When Ga-site Au at the Ga-core Frank partial dislocation of vacancy character in cubic As1 Ga1 in #216 (Burgers vector b = 1/3⟨111⟩, dislocation line ∥ ⟨110⟩, stacking fault plane (111), most stable core found, defect spacing along the line 16.0 Å) is calculated with r2SCAN meta-GGA, the nearest-neighbour distance of Au in the bulk, charge state -1 is 2.49 angstrom, the Löwdin partial charge of Au in the bulk for the -1 charge state is 0.67 e and the local magnetic moment of Au in the bulk host, charge state -1 (Hirshfeld partitioning) is 0.20 μB.
When an extra Au atom in amorphous Si2N2O (charge -1, mean over cells' lowest sites) is calculated with r2SCAN meta-GGA (remark: this method missed its lab check; a learned potential made the glass), the NN distance around Au is 2.25 angstrom.